First-principles data

According to GGA-PBE, neutral N at an interstitial site (Nᵢ) in Au-Cu-Sn compound AuCu₂Sn₃ [P1̄, #2] (24-atom cell) has a density of states within about 0.4 eV of the Fermi level of 0.347 states/eV per atom. At the GGA-PBEsol level, Rh2Sn [Pnma] shows a density of states within about 0.4 eV of the Fermi level of 0.729 states/eV per atom. According to GGA-PBEsol, Zr₂S₂SeTe [P3m1, #156] has a density of states within about 0.4 eV of the Fermi level of 0.552 states/eV per atom. According to WC, C-site P (P_C) in Si₃C [P4̄m2, #115] (1 in 8) has a density of states within about 0.4 eV of the Fermi level of 0.106 states/eV per atom. According to optB88-vdW, Mg2MoN2Cl [P-6m2] (remark: doubtful) has a density of states within about 0.4 eV of the Fermi level of 0.453 states/eV per atom. At the GGA-PBEsol level, Fe substituting for Pd in Pd2PtNi5 [P4/mmm] (12.5% Fe) shows a density of states within about 0.4 eV of the Fermi level of 1.395 states/eV per atom, a spin polarisation near the Fermi level of -54.17 %, a net spin moment of the cell of 20.13 μB and a largest spin moment on one atom of 2.886 μB. According to GGA-PBE, a neutral Mo vacancy defect (Vac_Mo) (site 2 of 2) in tungsten aluminum molybdenum nitride (W₃AlMo₂N₆) [Cm, #8] (36-atom cell) has a density of states within about 0.4 eV of the Fermi level of 0.347 states/eV per atom. At the GGA-PBEsol level, a neutral Ge-on-Si antisite (next to 3 Ge and 1 Sn) in SnGe7Si2 [Cm] (40-atom cell) shows a density of states within about 0.4 eV of the Fermi level of 0.070 states/eV per atom. At the GGA-PBE level, N-site S (S_N) (next to 3 Al and 1 Ga) in GaAl₃N₂As₂ [R3m, #160] (1 in 8) shows a density of states within about 0.4 eV of the Fermi level of 0.134 states/eV per atom. At the DFT-LDA level, Se-site S (S_Se) in copper thallium selenide (Cu₂TlSe₂) [I4/mmm, #139] (25% S) shows a density of states within about 0.4 eV of the Fermi level of 0.509 states/eV per atom. According to GGA-PBE, iron nickel boride (Fe₃Ni₅B₄) [Pm, #6] has a density of states within about 0.4 eV of the Fermi level of 0.740 states/eV per atom, a spin polarisation near the Fermi level of -33.91 %, a largest spin moment on one atom of 2.017 μB and an energy of mixing from Ni2B and Fe2B in the I4/mcm structure of 50.84 meV/atom. At the r²SCAN level, the Ni-Ru-Al compound NiRu₂Al₃ [P3̄m1, #164] shows a density of states within about 0.4 eV of the Fermi level of 0.240 states/eV per atom. At the GGA-PBEsol level, MgIr2Si [Fm-3m] shows a density of states within about 0.4 eV of the Fermi level of 0.442 states/eV per atom. According to GGA-PBE, SiC [P6₃/mmc, #194] (remark: doubtful) has a density of states within about 0.4 eV of the Fermi level of 0.092 states/eV per atom. According to r2SCAN+D3(BJ), SnSTe [P3m1, #156] has a density of states within about 0.4 eV of the Fermi level of 0.249 states/eV per atom. According to GGA-PBEsol, Ba₂LaCu₂TaO₈ [P4/mmm, #123] has a density of states within about 0.4 eV of the Fermi level of 0.158 states/eV per atom. According to optB88-vdW, a neutral W vacancy defect (Vac_W) in TaWS₃Te [P3m1, #156] (24-atom cell) (remark: doubtful) has a density of states within about 0.4 eV of the Fermi level of 0.561 states/eV per atom. According to r²SCAN, neutral H at an interstitial site (Hᵢ) in InBP₂ [R3m, #160] (28-atom cell) has a density of states within about 0.4 eV of the Fermi level of 0.176 states/eV per atom. At the PBE+D3(BJ) level, a neutral S interstitial in 1T-NbS2 [P-3m1] (under +1% of biaxial strain in the (0001) plane, 27-atom cell) shows a density of states within about 0.4 eV of the Fermi level of 0.374 states/eV per atom. According to rVV10, Se-site Br (Br_Se) (next to 2 Nb and 1 W) in NbWS₃Se [P1, #1] (1 in 4) has a density of states within about 0.4 eV of the Fermi level of 0.424 states/eV per atom. At the r²SCAN level, Se-site As (As_Se) in a sheet of SnSeTe (25% As) shows a density of states within about 0.4 eV of the Fermi level of 0.327 states/eV per atom. According to LAK, orthorhombic CoTe₂ [Pnnm, #58] has a density of states within about 0.4 eV of the Fermi level of 0.287 states/eV per atom, a spin polarisation near the Fermi level of 91.93 % and a largest spin moment on one atom of 1.344 μB. According to PBE+D3(BJ), a neutral S vacancy defect (Vac_S) (site 2 of 3) in Sn₂S₃Te [P3m1, #156] (24-atom cell) has a density of states within about 0.4 eV of the Fermi level of 0.280 states/eV per atom. At the DFT-LDA level, Au substituting for Mn in rock-salt MnO [Fm-3m] (1 in 16) (remark: not the ground state) shows a density of states within about 0.4 eV of the Fermi level of 0.444 states/eV per atom, a spin polarisation near the Fermi level of 18.87 %, a net spin moment of the cell of 69.61 μB and a largest spin moment on one atom of 4.442 μB.